Calculations on C on B's site next to a vacancy of B in BN [F-43m] (charge +1, spin 3/2, about Cs symmetry, nucleus: B with 4 N at 1.52 to 1.59 Å, 4.08 Å from the atom with the most spin, mean of 2 alike) with hybrid DFT (HSE06) (remark: the sign means little, as η is near 1) yield a ¹¹B quadrupolar coupling constant C<sub>Q</sub> of -0.51 MHz and a nuclear quadrupole coupling asymmetry η of 0.97.